Simulation summary

Formula & Space group & Case & Method & Remark & Result \\
\hline
Si4Ge3C & P-43m & ε_biax = +3% in the (001) plane & GFN1-xTB (tight binding) & - & D(EF) 0.122 states/eV per atom; E_strain 14.59 meV/atom; half-trace of the in-plane stress tensor (compression negative) 3.858 GPa \\
TiPO3 & - & freestanding sheet & DFT (PBEsol) & doubtful & D(EF) 0.323 states/eV per atom; spin polarization P close to the Fermi level -66.02 %; maximum atom-resolved spin moment 0.596 Bohr magnetons \\
Nb & Im-3m & - & DFT (r2SCAN) & - & D(EF) 1.430 states/eV per atom; Fermi-surface average of vF 6.127 10⁵ m/s \\
WTiO4 & Cmmm & +2% biaxial strain in the (010) plane & DFT (r2SCAN) & - & D(EF) 0.670 states/eV per atom \\